crystal  system  functional  remark  result
Si–Ge bond cleavage in SiH2(GeH3)-GeH3 (a cluster model of SiGe) by F⁻ in aqueous solution  1 further explicit water, etchant at 1 mol/L, associative path  ωB97M-V/SMD//B3LYP-D4  this method missed its lab check; no saddle was found, so a constrained structure stands in for it; with so few waters the separated reactants lie too high, so the etchant seems too reactive  free energy of the second transition state (Si–Ge bond breaking) relative to the isolated reactants at 25 °C 22.5 kJ/mol; Gibbs free energy of TS3 (Si-O bond formation) relative to the separated reactants at 25 °C 29.6 kJ/mol
aqueous cleavage of the Al-O bond of Al(OH)2(H2O)-OSi(OH)3 (a cluster model of a silicate of Al) by acetic acid  3 further explicit waters, etchant at 1 mol/L, a path on which the metal first binds the new group  ωB97M-V/C-PCM//B3LYP-D4  this method missed its lab check; in ωB97M-V/SMD it lies below a neighboring minimum, so is no barrier from that side; includes the metal's uptake of water; the metal may hold too few waters; forms with a further bridge, which can be much lower, were left out  Gibbs energy ΔG of transition state 2 (transfer of hydrogen) relative to the infinitely separated reactants at 25 °C -13.2 kJ/mol
Zr–N bond cleavage in Zr(OH)3-NHZr(OH)3 (a cluster model of an oxidized zirconium nitride surface) by HCl in aqueous solution  3 further explicit waters, etchant at 1 mol/L, its parts already together, a path on which the metal first binds the new group  ωB97M-V/SMD//B3LYP-D4  this method missed its lab check; includes the metal's uptake of water; the metal may hold too few waters; forms with a further bridge, which can be much lower, were left out  free energy of the second transition state (Zr–N bond breaking) relative to the isolated reactants at 25 °C -144.7 kJ/mol
aqueous scission of the tungsten–oxygen bond in WO2(OH)-OWO2OH (a molecular model for WO3) by HF in the presence of H3O⁺  3 further explicit waters, etchant at 1 mol/L, its parts already together, a path on which the metal first binds the new group  r²SCAN-D4/SMD//B3LYP-D4  this method missed its lab check; no saddle was found, so a constrained structure stands in for it; includes the metal's uptake of water; the metal may hold too few waters; forms with a further bridge, which can be much lower, were left out  free energy of the second transition state (W–O bond breaking) relative to the isolated reactants at 25 °C -5.2 kJ/mol
aqueous CH3C(O)OOH oxidation of Si-C in Si(OH)2F-CH3, a cluster model for low-k organosilicate glass  3 further explicit waters, etchant at 1 mol/L, multistep oxidation  ωB97M-V/SMD//B3LYP-D4  this method missed its lab check; probably too high, as this functional overestimates saddles with a long O-O bond  Gibbs energy of the second transition state relative to the separated reactants (C-O forms, Si-C breaks and O-O breaks, 25 °C) 152.1 kJ/mol
the aqueous cleavage of the Ge-N bond of GeF3-NH2 (a cluster model of the oxidised surface of a nitride of Ge) by acid hydrolysis with H3O⁺  3 further explicit waters, etchant at 1 mol/L, associative path  LC-ωPBE-D3(BJ)/SMD//B3LYP-D4  this method missed its lab check; in ωB97M-V/SMD it lies below a neighboring minimum, so is no barrier from that side  Gibbs energy ΔG of transition state 2 (transfer of hydrogen) relative to the infinitely separated reactants at 25 °C 8.2 kJ/mol
the aqueous cleavage of the Si-O bond of Si(OSiH3)3-OH (a cluster model of SiO2) by water (helped by ethylenediamine)  3 further explicit waters, etchant at 1 mol/L, associative path  ωB97M-V/SMD//B3LYP-D4  this method missed its lab check; in ωB97M-V/SMD it lies below a neighboring minimum, so is no barrier from that side  Gibbs energy ΔG of transition state 2 (transfer of hydrogen) relative to the infinitely separated reactants at 25 °C 35.9 kJ/mol
aqueous cleavage of the Ge-O bond in Ge(GeH3)(OH)2-OGeH3 (cluster model of germanium's native oxide) by HF  3 further explicit waters, etchant at 1 mol/L, associative path  ωB97M-V/SMD//B3LYP-D4  this method missed its lab check; in ωB97M-V/SMD it lies below a neighboring minimum, so is no barrier from that side  Gibbs free energy change from the isolated reactants to the second transition state (involving 2 H transfers) at 25 °C 50.0 kJ/mol; ΔG(TS3, H transfer) vs. separated reactants at 25 °C 44.2 kJ/mol
Si(OH)F2-CH3 Si-C bond oxidation by H2O2/F⁻(aq), cluster model of low-k organosilicate glass  3 further explicit waters, etchant at 1 mol/L, its parts already together, multistep oxidation  ωB97M-V/SMD//B3LYP-D4  this method missed its lab check; probably too high, as this functional overestimates saddles with a long O-O bond  free-energy barrier height of TS2 vs. free reactants (C–O made, Si–C and O–O broken, H transferred), 25 °C 129.5 kJ/mol
aqueous cleavage of the Si-H bond of SiH(NH2)2-H (a cluster model of hydrogen-rich nitride or polysilazane) by water  3 further explicit waters, in pure water, associative path  ωB97M-V/SMD//B3LYP-D4  this method missed its lab check; in ωB97M-V/SMD it lies below a neighboring minimum, so is no barrier from that side  Gibbs free energy change from the isolated reactants to the second transition state (involving 2 H transfers) at 25 °C 50.7 kJ/mol
OH⁻-induced Si–N bond scission at the SiF2-NH unit of the silicon nitride model ring SiF2NH(SiH2NH)3 in water  3 further explicit waters, etchant at 1 mol/L, associative path  ωB97M-V/C-PCM//B3LYP-D4  this method missed its lab check; in ωB97M-V/SMD it lies below a neighboring minimum, so is no barrier from that side  Gibbs free energy change from the isolated reactants to the second transition state (involving 2 H transfers) at 25 °C 21.3 kJ/mol; ΔG(TS3, H transfer) vs. separated reactants at 25 °C 0.5 kJ/mol
Si–N bond cleavage in SiF3-NHCH3 (a cluster model of SiCN) by F⁻ in aqueous solution  3 further explicit waters, etchant at 1 mol/L, associative path  r²SCAN-D4/SMD//B3LYP-D4  this method missed its lab check; in ωB97M-V/SMD it lies below a neighboring minimum, so is no barrier from that side  Gibbs free energy of TS2 (Si–O bond formation) relative to the separated reactants at 25 °C 8.2 kJ/mol; free energy at 25 °C of the third activated complex (3 hydrogen transfers) with the separated reactants taken as zero -5.7 kJ/mol
aqueous cleavage of the Ge-Ge bond of Ge(OGeH3)2(GeH3)-GeH3 (a cluster model of germanium under its native oxide) by F⁻  3 further explicit waters, etchant at 1 mol/L, direct path with no adduct  r²SCAN-D4/SMD//B3LYP-D4  this method missed its lab check; no saddle was found, so a constrained structure stands in for it; in ωB97M-V/SMD it lies below a neighboring minimum, so is no barrier from that side  Gibbs free energy of TS2 (Ge–O bond formation) relative to the separated reactants at 25 °C 108.8 kJ/mol
HF cleavage of the Si-O bond in Si(CF3)(OH)2-OSiH3, a cluster model of a low-k film or silane monolayer, in aqueous solution  3 further explicit waters, etchant at 1 mol/L, associative path  ωB97M-V/SMD//B3LYP-D4  this method missed its lab check; in ωB97M-V/SMD it lies below a neighboring minimum, so is no barrier from that side  Gibbs energy ΔG of transition state 2 (transfer of hydrogen) relative to the infinitely separated reactants at 25 °C 25.3 kJ/mol; ΔG(TS3, Si–O cleavage) vs. separated reactants at 25 °C 22.9 kJ/mol
the aqueous cleavage of the Si-Ge bond of Si(GeH3)(SiH3)(OH)-GeH3 (a cluster model of SiGe) by F⁻  3 further explicit waters, etchant at 1 mol/L, associative path  PBE0-D3(BJ)/SMD//B3LYP-D4  this method missed its lab check; no saddle was found, so a constrained structure stands in for it  free energy of the second transition state (Si–Ge bond breaking) relative to the isolated reactants at 25 °C 50.1 kJ/mol
the aqueous cleavage of the Si-O bond of Si(OH)F2-OSiH3 (a cluster model of SiO2) by HF  6 further explicit waters, etchant at 1 mol/L, associative path  ωB97M-V/C-PCM//B3LYP-D4  this method missed its lab check; in ωB97M-V/SMD it lies below a neighboring minimum, so is no barrier from that side  Gibbs energy ΔG of transition state 2 (transfer of hydrogen) relative to the infinitely separated reactants at 25 °C 34.8 kJ/mol
oxidation of the Ga–As bond in GaAs (modeled as the cluster Ga(OH)2(H2O)-AsH2) by H2O2 together with H3O⁺ in water  3 further explicit waters, etchant at 1 mol/L, its parts already together, multistep oxidation  ωB97M-V/SMD//B3LYP-D4  this method missed its lab check; probably too high, as this functional overestimates saddles with a long O-O bond; includes the metal's uptake of water; the metal may hold too few waters  Gibbs energy of the second transition state relative to the separated reactants (Ga-O forms, As-O forms, Ga-As breaks, O-O breaks and 2 H transfers, 25 °C) 70.7 kJ/mol
wet-etch step in which aqueous OH⁻ breaks the Ge-Si bond of the SiGe cluster model Ge(SiH3)2F-SiH3  3 further explicit waters, etchant at 1 mol/L, associative path  PBE0-D3(BJ)/SMD//B3LYP-D4  this method missed its lab check; no saddle was found, so a constrained structure stands in for it  free energy of the second transition state (Ge–Si bond breaking) relative to the isolated reactants at 25 °C 98.2 kJ/mol
Si–Ge bond cleavage in Si(GeH3)(OH)2-GeH3 (SiGe cluster model) by HF with HCl in aqueous solution  3 further explicit waters, etchant at 1 mol/L, its parts already together, associative path  LC-ωPBE-D3(BJ)/SMD//B3LYP-D4  this method missed its lab check; in ωB97M-V/SMD it lies below a neighboring minimum, so is no barrier from that side  Gibbs free energy change from the isolated reactants to the second transition state (involving 2 H transfers) at 25 °C 60.4 kJ/mol; free energy of TS4 (2 hydrogen transfers) relative to the isolated reactants at 25 °C 74.3 kJ/mol
OH⁻-induced splitting of the Si–N bond of the water-solvated silicon nitride cluster Si(NH2)3-NH2  2 further explicit waters, etchant at 1 mol/L, associative path  ωB97M-V/C-PCM//B3LYP-D4  this method missed its lab check; in ωB97M-V/SMD it lies below a neighboring minimum, so is no barrier from that side  Gibbs energy ΔG of transition state 2 (transfer of hydrogen) relative to the infinitely separated reactants at 25 °C 40.8 kJ/mol
aqueous scission of the silicon–oxygen bond in Si(OSiH3)2F-OSiH3 (a molecular model for SiO2) by HF in the presence of H3O⁺  3 further explicit waters, etchant at 1 mol/L, its parts already together, associative path  DLPNO-CCSD(T)/CBS//B3LYP-D4 plus ωB97M-V/SMD solvation  this method missed its lab check; in ωB97M-V/SMD it lies below a neighboring minimum, so is no barrier from that side  Gibbs energy ΔG of transition state 2 (transfer of hydrogen) relative to the infinitely separated reactants at 25 °C 60.7 kJ/mol
the aqueous oxidation of the Si-Sb bond of SiH2(OH)-SbH2 (a cluster model of antimony-doped silicon) by H2O2 with HCl  3 further explicit waters, etchant at 1 mol/L, its parts already together, multistep oxidation  ωB97M-V/SMD//B3LYP-D4  this method missed its lab check; probably too high, as this functional overestimates saddles with a long O-O bond  relative Gibbs energy of transition state 2 (separated reactants = 0), Sb–O formation with Si–Sb and O–O cleavage and 3 H transfers, 25 °C 95.7 kJ/mol